Computed values

Compound & Space group & Theory & Remark & off-stoichiometry residual resistivity coefficient per at.% Sc excess, for Sc-rich material with V_Si vacancies at low defect concentration [μΩ cm] \\
\hline
ScSi & No. 63 & RPBE + defect scattering theory & not checked against measurements; it's magnetic in only some functionals & 103 \\